Calculated properties

Compound; Symmetry; Case; Method; Remark; Result; experiment
chalcopyrite ZnGeP2; I-42d; substitutional C on the P site, in the growth limit that most favours this defect; r²SCAN with HSE06 band edges; -; formation energy with Fermi level in mid gap 1.78 eV; -
InAlP2; I-42d; Al vacancy, in the growth limit that most favours this defect; r²SCAN with HSE06 band edges; -; formation energy with Fermi level in mid gap 2.94 eV; -
SrSnSi3O9; P-6c2; Al on Si's site, in the growth that favours it most; r²SCAN with HSE06 band edges; further charges may be stable; formation energy with Fermi level in mid gap 1.04 eV; -
CuHg2InSe4(100) slab; Cm; terminated by 1.5 Hg (out of 2 Hg), with Se beneath; r²SCAN+rVV10; -; work function 4.48 eV; -
beta-Ca3N2; -; N vacancy; DD-RSH-CAM; further charges may be stable; "transition level above valence band (+2/+1) 1.00 eV; transition level below conduction band (+2/+1) 1.02 eV; transition level above valence band (+1/0) 2.00 eV; transition level below conduction band (+1/0) 0.02 eV"; -
BaSn2As2; R-3m; -; r²SCAN+rVV10; -; "exfoliation energy 41.1 meV/Å²; exfoliation energy 131 meV/atom; layer ionisation energy 4.63 eV"; -
Sc4MgO; C2/c; neutral Mg vacancy, Mg-rich conditions; DFT-r2SCAN; -; defect formation energy 1.88 eV; -
AlN; -; Hf–Li defect pair (Hf_Al–Li_Al); DFT-HSE06; -; "binding energy (positive if they attract) (Fermi level at the valence band's top) -0.05 eV; binding energy (positive if they attract) (Fermi level at mid-gap) 1.37 eV; binding energy (positive if they attract) (Fermi level at the conduction band's bottom) 0.56 eV; binding energy (positive if they attract) (between neutral defects) 4.68 eV"; -
anatase TiO2; I41/amd; interstitial H, in the growth that favours it most; r²SCAN with HSE06 band edges; -; "formation energy with Fermi level at valence band top (charge +1) -2.29 eV; formation energy with Fermi level at valence band top (charge 0) 1.34 eV"; -
monoclinic ZrO2; P21/c; Ga on Zr's site next to Nb on Zr's site; PBE0; -; "transition level above valence band (+1/0) 0.94 eV; transition level above valence band (0/-1) 4.46 eV; transition level above valence band (-1/-2) 5.00 eV"; -
ErCo2Si2(103) slab; I4/mmm; Co-terminated, with Si beneath; DFT-r2SCAN; -; tensile surface stress averaged over directions -0.1 N/m; -
VFeO3; R-3c; random alloy; r²SCAN+U; -; volume 10.2 Å³ per atom; -
hafnon (HfSiO4); -; F–La defect pair (F_O–La_Hf); PBE0; -; "binding energy (positive if they attract) (F_O(+1) + La_Hf(0) → F_O–La_Hf(+1)) 0.40 eV; binding energy (positive if they attract) (F_O(+1) + La_Hf(-1) → F_O–La_Hf(0)) 0.66 eV"; -
ZnSc2Se4; Fd-3m; (110) surface, ending in half a plane of ScSe2 over ZnScSe2; DFT-r2SCAN; -; outer atoms move out from slab middle (Sc) -0.36 Å; -
β-Ga2O3; -; Sn–vacancy defect pair (Sn_Ga–V_Ga); DFT-HSE06; Sn_Ga–v_Ga can rearrange into a lower defect; "metastable transition level above valence band (+1/0) 1.15 eV; metastable transition level below conduction band (+1/0) 3.03 eV; metastable transition level above valence band (0/-1) 1.92 eV; metastable transition level below conduction band (0/-1) 2.27 eV; metastable transition level above valence band (-1/-2) 1.59 eV; metastable transition level below conduction band (-1/-2) 2.60 eV"; -
Ni4Nb2O9; Pbcn; (001) surface, ending in half a plane of Ni over O, from the bulk band edges; DFT-HSE06; -; ionization potential 5.34 eV; -
LiBeP; P4/nmm; Cu on Be's site; r²SCAN with HSE06 band edges; -; "transition level above valence band (0/-1) 0.22 eV; transition level below conduction band (0/-1) 1.55 eV"; -
zinc-blende InP; F-43m; S on P's site next to interstitial H; DFT-HSE06; shallow levels aren't counted; "highest stable charge 2 e; lowest stable charge 0 e"; -
C14H26Cu2N4O10(11-1) slab; P-1; terminated by H (out of HO), with O (out of HO) and H2O beneath, from the bulk band edges; DFT-HSE06; -; electron affinity 2.94 eV; -
Hg3O2(SO4); P3121; -; r²SCAN+rVV10; -; "layer electron affinity 5.21 eV; layer thickness between outermost nuclei 1.85 Å; layer spacing in the crystal 3.34 Å; shortest contact between layers 2.60 Å"; -
Sr3RhTi2O9(10-10) slab; P-3m1; terminated by half a plane of O, with SrTiO, 2 O and SrRhO beneath; DFT-r2SCAN; -; work function 5.73 eV; -
Bi4Ti3O12; Pc; Pb on Bi's site, site 2a at 0.45 0.25 0.74; r²SCAN with HSE06 band edges; -; emission width at 300 K (electron capture at charge 0) 0.58 eV; -
LaCuSn(10-10) slab; P63/mmc; terminated by half a plane of La, with CuSn beneath; DFT-r2SCAN; -; tensile surface stress averaged over directions 0.0 N/m; -
La5P4Se(011) slab; Immm; terminated by half a plane of Se, with La beneath; r²SCAN+rVV10; -; work function 3.14 eV; -
Ba2Ca(HPO4)2(H2PO4)2(011) slab; P21/c; terminated by H (out of BaHO2), with BaO2 (out of BaHO2) and HO beneath, from the bulk band edges; DFT-r2SCAN; -; ionization potential 6.68 eV; -
Cs2RbInP2; Ibam; Rb on the In site; r²SCAN+rVV10 with HSE06 band edges; further charges may be stable; "unpaired electrons (charge +2) 2; unpaired electrons (charge +1) 1; unpaired electrons (charge -1) 1; unpaired electrons (charge -2) 0.00"; -
BN; F-43m; (110) surface, ending in BN over BN, from the bulk band edges; DFT-r2SCAN; -; electron affinity 2.23 eV; BN (cubic, F-43m): electron affinity -0.3 eV
CaMn2As2; P-3m1; -; DFT-r2SCAN; -; "nearest neighbours (Mn–As) 2.52 Å; nearest neighbours (Ca–As) 3.03 Å"; -
Ag2Ga2Te3Se; C2; -; r²SCAN+rVV10; -; "nearest neighbours (Ga–Se) 2.44 Å; nearest neighbours (Ga–Te) 2.62 Å; nearest neighbours (Ag–Se) 2.65 Å"; -
Ba3CaSb2O9; C2/c; (100) surface, ending in 2 O over O, from the bulk band edges; DFT-HSE06; -; electron affinity 1.95 eV; -
Ba2Zn4GaSi3; P-4m2; neutral Ba vacancy, Ba-rich conditions; DFT-r2SCAN; -; unrelaxed formation energy 3.87 eV; -
WNiP; P-62m; neutral W vacancy, W-rich; DFT-r2SCAN; -; "unrelaxed formation energy -0.51 eV; change of net moment 0.0 μB"; -